{"formula": "(010) monoclinic TlHClBr surface", "sg": "#8", "case": "t_film = 12.5 Å", "xc": "r2SCAN", "remark": "doubtful: it includes the strain energy of another functional's geometry", "specific surface energy [J m⁻²]": 0.06}
{"formula": "(100) tetragonal Ti4VIr3 surface", "sg": "#139", "case": "t_film = 4.3 Å", "xc": "PBEsol", "specific surface energy [J m⁻²]": 2.37}
{"formula": "(100) tetragonal CdZn4O5 surface", "sg": "#82", "case": "t_film = 3.7 Å", "xc": "MACE-MPA-0 (machine-learned potential)", "specific surface energy [J m⁻²]": 1.57}
{"formula": "(10-10) hexagonal HfCoAl surface", "sg": "#189", "case": "t_film = 5.9 Å", "xc": "r²SCAN+rVV10", "specific surface energy [J m⁻²]": 2.65}
{"formula": "(110) tetragonal Ca2Sn2AsP surface", "sg": "#99", "case": "t_film = 5.9 Å", "xc": "r2SCAN", "specific surface energy [J m⁻²]": 0.46}
{"formula": "(100) tetragonal TaIrZn2 surface", "sg": "#119", "case": "t_film = 8.3 Å", "xc": "r²SCAN+D3(BJ)+SOC", "specific surface energy [J m⁻²]": 2.53}
{"formula": "(10-10) 2H-AgAlO2 surface", "case": "t_film = 5.0 Å", "xc": "PET-MAD-S 1.6 (machine-learned potential)", "specific surface energy [J m⁻²]": 0.94}
{"formula": "(11-20) rhombohedral LaPdCuGa surface", "sg": "#160", "case": "t_film = 6.5 Å", "xc": "HSE12s", "remark": "doubtful: it includes the strain energy of another functional's geometry", "specific surface energy [J m⁻²]": 1.09}
{"formula": "(100) tetragonal Ni7GaAs2 surface", "sg": "#139", "case": "t_film = 3.6 Å", "xc": "r²SCAN+rVV10", "remark": "doubtful: the cells may differ in a second way, such as a distortion that only some of them made, so their differences needn't come from the stated change", "specific surface energy [J m⁻²]": 1.95}
{"formula": "(101) tetragonal Sr2Cu surface", "sg": "#139", "case": "t_film = 11.0 Å", "xc": "HISS", "remark": "doubtful: it includes the strain energy of another functional's geometry", "specific surface energy [J m⁻²]": 0.52}
{"formula": "(10-10) rhombohedral BaBiO3 surface", "case": "t_film = 7.1 Å", "xc": "PBEsol", "specific surface energy [J m⁻²]": 0.71}
{"formula": "(101) tetragonal ThAsS surface", "sg": "#129", "case": "t_film = 10.7 Å", "xc": "SG4", "remark": "doubtful: it includes the strain energy of another functional's geometry", "specific surface energy [J m⁻²]": 1.01}
{"formula": "PbSe", "sg": "P63/mmc", "case": "(10-10) surface, 14.6 Å film", "xc": "PET-OMAD-S (machine-learned potential)", "specific surface energy [J m⁻²]": 0.34}
{"formula": "(110) tetragonal TiS surface", "sg": "#109", "case": "t_film = 11.3 Å", "xc": "rev-vdW-DF2", "remark": "doubtful: it includes the strain energy of another functional's geometry", "specific surface energy [J m⁻²]": 1.76}
{"formula": "Ga4AlP4As", "sg": "I-4m2", "case": "(100) surface, 5.8 Å film", "xc": "PET-OMAD-S (machine-learned potential)", "specific surface energy [J m⁻²]": 0.89}
{"formula": "PbSe2", "sg": "I4/mcm", "case": "(100) surface, 12.8 Å film", "xc": "MACE-MPA-0 (machine-learned potential)", "specific surface energy [J m⁻²]": 0.21}
{"formula": "(010) orthorhombic ScNbP surface", "sg": "#62", "case": "t_film = 3.5 Å", "xc": "PBEsol", "specific surface energy [J m⁻²]": 2.07}
{"formula": "(010) monoclinic HfNb3C2N2 surface", "sg": "#8", "case": "t_film = 4.6 Å", "xc": "r2SCAN", "specific surface energy [J m⁻²]": 3.01}
{"formula": "TaNbMoCr", "sg": "F-43m", "case": "(110) surface, 6.6 Å film", "xc": "HSE06", "remark": "doubtful: it includes the strain energy of another functional's geometry", "specific surface energy [J m⁻²]": 2.09}
{"formula": "(110) tetragonal ZrPbO4 surface", "sg": "#109", "case": "t_film = 4.9 Å", "xc": "PBEsol", "specific surface energy [J m⁻²]": 1.04}
{"formula": "(10-10) NiAs-type BaO surface", "sg": "#194", "case": "t_film = 16.2 Å", "xc": "r2SCAN", "specific surface energy [J m⁻²]": 0.70}
{"formula": "TaNb2Ge2", "sg": "P4/mbm", "case": "(100) surface, 10.2 Å film", "xc": "r2SCAN", "specific surface energy [J m⁻²]": 2.19}
{"formula": "AgBO2", "sg": "I-42d", "case": "(110) surface, 4.9 Å film", "xc": "r2SCAN", "specific surface energy [J m⁻²]": 0.33}
{"formula": "(001) monoclinic Ti2RhS4 surface", "sg": "#12", "case": "t_film = 10.4 Å", "xc": "PET-MAD-S 1.6 (machine-learned potential)", "specific surface energy [J m⁻²]": 1.66}
{"formula": "Cu2SiTe3", "sg": "Imm2", "case": "(100) surface, 8.4 Å film", "xc": "r2SCAN", "specific surface energy [J m⁻²]": 0.31}
{"formula": "(100) orthorhombic Sr3Al2SnGe surface", "sg": "#44", "case": "t_film = 10.8 Å", "xc": "PBEsol", "specific surface energy [J m⁻²]": 0.93}
{"formula": "(110) monoclinic BaAgSbSe3 surface", "sg": "#11", "case": "t_film = 11.3 Å", "xc": "r2SCAN", "remark": "doubtful: it includes the strain energy of another functional's geometry", "specific surface energy [J m⁻²]": 0.39}
{"formula": "(100) orthorhombic SrNiGe2 surface", "sg": "#65", "case": "t_film = 6.2 Å", "xc": "HSEsol", "remark": "doubtful: it includes the strain energy of another functional's geometry", "specific surface energy [J m⁻²]": 1.07}
{"formula": "(101) tetragonal MgS surface", "sg": "#136", "case": "t_film = 10.5 Å", "xc": "PET-OMat-S (machine-learned potential)", "specific surface energy [J m⁻²]": 0.57}
{"formula": "(100) tetragonal Co2NiCu surface", "sg": "#119", "case": "t_film = 5.3 Å", "xc": "EAM (force field)", "specific surface energy [J m⁻²]": 1.89}
{"formula": "(001) monoclinic Mg3WO6 surface", "sg": "#14", "case": "t_film = 11.3 Å", "xc": "MS1", "remark": "doubtful: it includes the strain energy of another functional's geometry", "specific surface energy [J m⁻²]": 1.19}
{"formula": "(110) monoclinic AgAsO3 surface", "sg": "#12", "case": "t_film = 16.3 Å", "xc": "PBEsol", "specific surface energy [J m⁻²]": 0.69}